Computed values

ZnCoFe4O8 (zinc cobalt iron oxide) [F-43m, No. 216] by r2SCAN+U => bulk over shear modulus 2.49, longitudinal sound speed 7.35 km/s, transverse sound speed 3.76 km/s, mean sound speed 4.21 km/s, Debye temperature 567 K, minimum lattice thermal conductivity 1.7 W/(m K)
LiNbO3-type MnTiO3 by r2SCAN+U => bulk over shear modulus 2.28, longitudinal sound speed 7.66 km/s, transverse sound speed 4.03 km/s, mean sound speed 4.51 km/s, Debye temperature 608 K, minimum lattice thermal conductivity 1.8 W/(m K)
ZnMnRuO6 (zinc manganese ruthenium oxide) [P4_2nm, No. 102] by r2SCAN+U => bulk over shear modulus 2.59, longitudinal sound speed 7.32 km/s, transverse sound speed 3.69 km/s, mean sound speed 4.14 km/s, Debye temperature 570 K, minimum lattice thermal conductivity 1.8 W/(m K)
Ba2GeN2 [Cmce, No. 64] by r2SCAN (remark: metallic, and in good metals electrons carry most of the heat) => bulk over shear modulus 2.52, longitudinal sound speed 3.73 km/s, transverse sound speed 1.90 km/s, mean sound speed 2.13 km/s, Debye temperature 225 K, minimum lattice thermal conductivity 0.53 W/(m K)